DFT results

| crystal | symmetry | case | theory | remark | result |
|---|---|---|---|---|---|
| clean (111) facet of Cu | - | reaction Ru(dmbd)(CO)3 → Ru(dmbd)(CO)2* + CO* (Ru(dmbd)(CO)3 = tricarbonyl(2,3-dimethylbutadiene)ruthenium) at a full inhibitor layer of butanethiol (bound by BuSH → C4H9S* + ½ H2; 6.1 per nm²), A = 1.48 nm², P = 10 Pa | transition-state theory on r2SCAN+rVV10 | not checked against measurements; a surface atom is drawn up, over an unknown barrier; from a constrained structure, not a true saddle; the final products' energy is unknown; with estimated vibrations | log10 of the net rate per site in s⁻¹ at 150 °C, ignoring competing reactions -58.0; log10 of the net rate per site in s⁻¹ at 250 °C, ignoring competing reactions -47.6; log10 of the net rate per site in s⁻¹ at 350 °C, ignoring competing reactions -40.5 |
| H-covered Si(001)-2×1 | - | reaction H(g) + H* → H2(g) (abstraction by a radical) at a surface Ge atom next to Ge, 2.36 nm² cell | rev-vdW-DF2//r2SCAN+rVV10 | not checked against measurements | reaction energy ΔE, separated reactants → separated products -1.62 eV; reaction energy from separated reactants to adsorbed products, before desorption -1.66 eV; ΔE<sub>des</sub> of the gaseous product 0.04 eV |
| free-standing (0001) film of 4 cation layers cut from hexagonal (P-3m1) La2O3 | - | 2×2 slab supercell, top and bottom each binding 5 H<sub>2</sub>O per 53 Å² cell, (hkl) in the 3.9 × 3.9 × 6.1 Å setting | r2SCAN on r2SCAN+rVV10 geometries | not checked against measurements; the film left that phase as it relaxed, and what it became depends on the search; the phase may yet survive in DFT; sensitive to the arrangement of H | magnitude of the vacuum-level step across the film 0.01 eV |
| bare Ge(001)-(2×1) surface, biaxial strain −3.0% | - | reaction PH3(g) → PH2* + H* (dissociative adsorption) at the two atoms of one dimer (bare Ge and bare Ge), slab model with a 2.41 nm² lateral cell | transition-state theory on RPBE//r2SCAN+rVV10 | r2SCAN+rVV10 missed its lab check on barriers | log10 r (r in s⁻¹ per free site), from the gas phase at 1 Torr and 300 °C -2.9; log10 r (r in s⁻¹ per free site), from the gas phase at 1 Torr and 400 °C -2.1; log10 r (r in s⁻¹ per free site), from the gas phase at 1 Torr and 500 °C -1.5; log10 of the rate constant in s⁻¹ from the adsorbed state at 300 °C 4.9; log10 of the rate constant in s⁻¹ from the adsorbed state at 400 °C 6.0; log10 of the rate constant in s⁻¹ from the adsorbed state at 500 °C 6.8 |
| gaseous RuF6⁺ | - | cation of: ruthenium hexafluoride | ωB97M-V//ωB97X-D3(BJ) | a ground state's spin is unsure; the ion may have a lower form | ground state multiplicity M 4 |
| Ga<sub>2</sub>O<sub>3</sub> (amorphous) | - | O atom (bonded to 3 Ga at 1.85 to 2.01 Å) (the higher in coupling of 2 such), no defects, quench #2 | LAK on r2SCAN geometries | such values missed their lab check; a learned potential made the glass | nuclear quadrupole coupling constant C_Q of ¹⁷O 4.57 MHz |
| pristine Ru(0001) against a methylated amorphous SiO<sub>2</sub> model of SiOCH bearing 2.8 Si-CH<sub>3</sub> and 1.4 OH groups per nm² | - | initial uptake of (2,4-dimethylpentadienyl)(ethylcyclopentadienyl)ruthenium after the inhibitor bis(dimethylamino)dimethylsilane (100 Pa; a layer with a one-molecule gap in each cell wherever it stays, which leaves SiOCH with none), at 10 Pa precursor | transition-state theory on rev-vdW-DF2//r2SCAN+rVV10 (no better than guessing on published processes) | this method missed its lab check on sticking probabilities; first steps on ideal surfaces, not a film's selectivity; one patch of a glass that a learned potential made; the limits are for a further step that takes 1 s or no time; the slab may have a lower form; this approach missed its lab check on selectivity; uptake on Ru(0001) may be too high; uptake on SiOCH may be too low | log10 uptake-rate ratio, Ru(0001) over SiOCH, at 150 °C (lower bound) 11.8; upper bound on log10 of the uptake-rate ratio, Ru(0001) to SiOCH, at 150 °C 13.3 |
| V_O + N near the interface of a-Al<sub>2</sub>O<sub>3</sub> on a-InGaZn<sub>4</sub>O<sub>7</sub> | - | within non-crystalline Al<sub>2</sub>O<sub>3</sub>, 0.1 Å from interface no. 1 | HSE06 | one site in one model | net spin magnetic moment in charge state +1 0.00 μB; N–O bond length, the shortest bond of the N atom, in charge state +1 1.537 angstrom; IAO partial charge on N (charge state +1) -0.82 e |
| amorphous SiO2 with 4.1 Si-CH3 per nm² | - | butanethiol adsorbed, 1.45 nm² cell | HSE06-D3(BJ)//r2SCAN+rVV10 | not checked against measurements; one patch of a glass that a learned potential made; the slab may have a lower form | molecular E<sub>ads</sub>, negative for exothermic adsorption -0.71 eV |
| bare Mo(110) | - | reaction [C2H5O]* + Ru(tmm)(CO)3 → [C2H5O]Ru(tmm)(CO)2* + CO (Ru(tmm)(CO)3 = tricarbonyl(trimethylenemethane)ruthenium) at a full inhibitor layer of ethanol (bound by EtOH → C2H5O* + ½ H2; 5.9 per nm²), less one molecule per cell,, 1.54 nm² cell | r2SCAN+rVV10 | not checked against measurements; a lower path may exist; from a constrained structure, not a true saddle; the reference layer relaxed to a lower form; the top may be a constrained point on the way into the layer | apparent barrier (transition state vs. separated reactants) 0.59 eV |
| isolated system of one neutral lithium atom and one neutral sodium atom | - | unrestricted formalism, lowest electronic state obtained | scalar-relativistic r2SCAN | - | difference between the numbers of majority- and minority-spin electrons at 0.6 Å 0.00; difference between the numbers of majority- and minority-spin electrons at 0.7 Å 0.00; difference between the numbers of majority- and minority-spin electrons at 0.8 Å 0.00; difference between the numbers of majority- and minority-spin electrons at 0.9 Å 0.00; difference between the numbers of majority- and minority-spin electrons at 1 Å 0.00; difference between the numbers of majority- and minority-spin electrons at 1.1 Å 0.00 |
| amorphous mixed oxide of indium, gallium and zinc in the atomic proportions 5:1:6 | - | Zn atom (neighbours O at 1.93, 1.96, 2.16 and 2.30 Å; H at 1.65 Å; nearest metal Zn at 2.95 Å; 1.65 Å from the defect) at an O vacancy holding two H (charge +2; as one H on metal and a hydroxyl; the missing O was bonded to 1 In and 3 Zn; nearest metals Zn at 1.8 Å, In at 2.0 Å, Zn at 2.4 Å, Zn at 2.4 Å and In at 3.6 Å) | LAK ΔSCF on r2SCAN geometries | not checked against measurements; a learned potential made the glass; includes a lasting rearrangement of the glass; without the cell's charged background, about 0.2 eV higher per unit of positive charge | Zn 2p binding energy relative to the average for zinc in the defect-free film 0.10 eV |
| amorphous ternary oxide containing indium and zinc in a mole ratio of 2 to 1 | - | O atom (neighbours In at 2.05 Å (which has 4 O), In at 2.07 Å (4 O), In at 2.14 Å (6 O); 2.45 Å from the defect) at an O vacancy holding one H (charge +1; as H on metal; the missing O was bonded to 2 In and 2 Zn; nearest metals In at 2.1 Å, Zn at 2.2 Å, Zn at 2.6 Å, In at 2.6 Å and Zn at 3.3 Å) | HSE06 on r2SCAN geometries | such values missed their lab check; a learned potential made the glass | nuclear quadrupole coupling constant C_Q of ¹⁷O 4.81 MHz; η (EFG) 0.27 |
| gaseous AlMe2(NEtMe) | - | name: (ethylmethylamido)dimethylaluminium | ωB97M-V//ωB97X-D3(BJ) | the ion is at best metastable | root-mean-square radius of the excess electron's orbital at the optimized anion geometry 2.8 angstrom |
| bixbyite indium oxide | - | Ti substituting for In paired with an In vacancy, charge -1, spin 1/2, on the In site with 6 O at a mean 2.18 Å and the In site with 6 O at a mean 2.19 Å, about C1 symmetry, nucleus: O with 4 In at 2.17 to 2.25 Å, 2.72 Å from the atom with the most spin | DD-PBE0 on HSE06 geometries | this charge is never the stable one | isotropic hyperfine interaction with the oxygen-17 nucleus -4.48 MHz; axial component of the ¹⁷O hyperfine tensor, (A∥ − A<sub>iso</sub>)/2 -8.91 MHz; e²qQ/h for ¹⁷O 1.94 MHz; local spin population from Voronoi analysis 0.047 electrons |
| amorphous SiOₓ with x = 1.5 (modelled as Si44O66) | - | reaction Si-Si + NH3 → Si-NH2 + H-Si of one molecule with one Si-Si bond, at one 2.33 Å bond picked as typical, with the attacked Si bonded to 3 O and 1 Si, and the leaving Si to 1 O and 3 Si at angles of 104°, 108° and 114° to the bond, in the product | r2SCAN+rVV10 | the glass is a bond-switching model | d(Si_attacked–Si_leaving) 4.08 angstrom; Si–N distance (attacked atom to the molecule's N) 1.71 angstrom; distance between the N of the molecule and the transferred H 4.54 angstrom; distance d(Si–H) between the leaving and transferred atoms 1.51 angstrom |
| three-Ga-backed N dangling-bond trap near SiO<sub>2</sub> on polar-face GaN | - | depth 1.1 Å in the GaN, N-polar (000-1) face against SiO<sub>2</sub>, interface 2 | HISS | one site in one model; the same calculation in HSE06 failed its lab check on Si and SiC | 0/-1 CTL relative to the GaN VBM 2.15 eV |
| clean InP(110) with adsorbed AlCl3 | - | adsorbed without dissociation, 0.68/nm² | ωB97M-V//r2SCAN+rVV10 | the same calculation in r2SCAN+rVV10 missed its lab check; counts from the monomer, though the vapour can be largely dimers | adsorption energy, defined as E(adsorbate/surface) − E(surface) − E(free adsorbate) -2.42 eV |
| YWC2 | Pnma | r2SCAN structure, axes b < a < c | HSE06 | - | ρλ along the a axis at constant λ 35.4 ×10⁻¹⁶ Ω m²; resistivity–mean free path product for transport along b, constant-λ approximation 17.7 ×10⁻¹⁶ Ω m²; product of bulk resistivity and electron mean free path for current along c, with constant mean free path 20.9 ×10⁻¹⁶ Ω m²; constant-mean-free-path ρλ (harmonic mean over the three principal axes) 22.6 ×10⁻¹⁶ Ω m² |
| CrB4 | Pnnm | r2SCAN structure, axes c < a < b | HSE06 | - | Sharvin conductance per unit area through the (111) plane 0.0872 ×10¹⁵ S/m² |
| one zinc atom incorporated on the niobium sublattice of NbSi<sub>2</sub> at 1.2 Å below the silicon-terminated (10-12) face | - | - | rev-vdW-DF2 | - | z(Zn) − z(top atoms of clean surface) -0.63 angstrom; shift of Zn from its lattice site 0.61 angstrom; nearest Zn–Si separation 2.69 angstrom; nearest Zn–Nb separation 3.17 angstrom; Bader charge on Zn 0.22 e; largest host-lattice atomic displacement u<sub>max</sub> 0.59 angstrom |
| amorphous mixed oxide of indium, gallium and zinc in the atomic proportions 1:1:4 | - | In atom (bonded to 6 O; 3.29 Å from the defect) at interstitial H (charge -1; as H on metal; nearest metals In at 1.8 Å, Ga at 2.4 Å, Zn at 2.6 Å, Zn at 2.7 Å and Ga at 3.3 Å) | r2SCAN | not checked against measurements; a learned potential made the glass; usually not the lowest form at this charge; without the cell's charged background, about 0.2 eV higher per unit of positive charge; with the core hole its sign may differ | initial-state In 1s core-level binding energy shift relative to the In average in the defect-free film 0.13 eV; In 1s binding energy shift without final-state effects, relative to the same atom in the absence of the defect -0.25 eV |
| Al(111) without adsorbates | - | recoil ejection of Al from the surface, kick 50° from the outward normal at a random open azimuth to the Al atom, which has 9 Al-Al bonds to the surface and is outermost, 0.83 nm² cell at 0 K, one trajectory after a recoil of 6.658 eV | r2SCAN molecular dynamics | - | force on aluminum directed back towards the surface at 12.02 fs -0.04 eV/Å; force on aluminum directed back towards the surface at 24.18 fs -1.28 eV/Å; force on aluminum directed back towards the surface at 34.03 fs 0.12 eV/Å; force on aluminum directed back towards the surface at 44.16 fs 0.95 eV/Å; force on aluminum directed back towards the surface at 54.9 fs 1.16 eV/Å; force on aluminum directed back towards the surface at 68.57 fs 1.15 eV/Å |
| 2H-molybdenum diselenide | - | Cl substituting for Se | HSE06 | not converged with the cell's size; this method missed its lab check on levels | emission linewidth at 300 K for hole capture by the 0 charge state 0.22 eV |
| R3m-structured InGaZnO<sub>4</sub> with 7.7×10²⁰ Zr atoms per cubic centimeter in place of 6.25% of its Zn atoms | - | host crystal with unmixed Ga and Zn layers at its undoped r2SCAN lattice constants, regularly spaced neutral dopants, without spin-orbit effects | LAK on r2SCAN geometries | not checked against measurements | penetration of the Fermi level into the rigid conduction band of the undoped host filled with as many electrons 1.387 eV; rigid-band density of states at the Fermi level of the undoped host at the same electron concentration 2.2e+21 per eV per cm³ |
| m-zirconia | - | O vacancy, O site, CN = 4 (Zr), d<sub>avg</sub> = 2.21 Å, M = 1 μB (q = +1), 0 μB (q = 0), metastable at q = +1 | HSE06 | such values missed their lab check | PL band width W(0 K) for electron capture by the +1 state 0.49 eV |
| nitrogen substituting for oxygen in amorphous indium gallium zinc oxide (In:Ga:Zn = 5:1:3) | - | original O-site coordination: 1 Ga + 3 In at 1.88, 2.16, 2.18 and 2.23 Å, respectively | r2SCAN | a learned potential made the glass; not checked against measurements, and a related check on crystals missed; a single hole may be bound too weakly; one site in one model | E<sub>CBM</sub> - E(1+/0) 0.48 eV; E<sub>CBM</sub> - E(0/1−) 0.18 eV; E(1+/0) - E<sub>VBM</sub> 0.49 eV; E(0/1−) - E<sub>VBM</sub> 0.79 eV |
| intermediate in the gas-phase ligand metathesis MoO<sub>2</sub>F<sub>2</sub> + BH<sub>3</sub> → MoH(O)<sub>2</sub>F + BH<sub>2</sub>F | - | singlet, whose only reacting bonds are the old Mo-F and the new Mo-H, off the path | ωB97X-D3(BJ) | - | r(Mo–F) of the scissile bond 1.86 angstrom; Mayer bond order of the Mo–F bond broken in the reaction 0.82; r(B–H) of the scissile bond 2.90 angstrom; Mayer bond order of the B–H bond broken in the reaction 0.00; d(Mo–H) for the bond formed by the reaction 1.68 angstrom; bond order (Mayer) of the Mo–H bond formed on going from reactants to products 0.94 |
| Ca/Hf co-substituted wurtzite AlN with cation-site fractions of 16.7% Ca and 16.7% Hf | - | (0001)-oriented film at +2% biaxial strain, single Al<sub>32</sub>Ca<sub>8</sub>Hf<sub>8</sub>N<sub>48</sub> special quasirandom structure, monodomain | LDA | not checked against measurements | piezoelectric coefficient e<sub>33</sub> 2.58 C/m²; piezoelectric coefficient e<sub>31</sub> -0.62 C/m²; piezoelectric coefficient e<sub>15</sub> -0.21 C/m²; clamped-film piezoelectric coefficient e<sub>31</sub>,f -2.37 C/m² |
| amorphous In-Ga-Zn oxide (In:Ga:Zn = 2:3:1) | - | In atom (bonded to 6 O; to 5 O without the defect; 2.89 Å from the defect) at interstitial H (charge -1; as a hydroxyl; nearest metals Ga at 2.5 Å, Ga at 2.6 Å, Ga at 2.6 Å, In at 2.9 Å and In at 2.9 Å) | HSE06 on r2SCAN geometries | such values missed their lab check, which had only other elements; a learned potential made the glass; it may ionize in a larger cell; metals trap two of the electrons, and in HSE06 such forms are almost never as stable as charge +1 | ¹¹⁵In nuclear quadrupole coupling constant (C_Q) 129 MHz |
| loss of one CH<sub>3</sub>CH(CH<sub>2</sub>)CH<sub>3</sub> ligand from Al(CH<sub>3</sub>CH(CH<sub>2</sub>)CH<sub>3</sub>)2(Cp)* to give Al(CH<sub>3</sub>CH(CH<sub>2</sub>)CH<sub>3</sub>)(Cp)* and CH<sub>3</sub>CH(CH<sub>2</sub>)CH<sub>3</sub>* on the Al/Sc termination of Al<sub>3</sub>Sc(111) | - | - | RPBE//rev-vdW-DF2 | the reactant is unbound in this method, so this means little | E<sub>TS</sub> − E<sub>IS</sub>, with the adsorbed reactant as initial state 0.61 eV |
| SiH<sub>3</sub>(NiPr<sub>2</sub>) on Si(111) whose top Si atoms each carry one H | - | non-dissociative adsorption, θ = 0.87 nm⁻² | rev-vdW-DF2//r2SCAN+rVV10 | not checked against measurements | adsorption energy, defined as E(adsorbate/surface) − E(surface) − E(free adsorbate) -0.41 eV |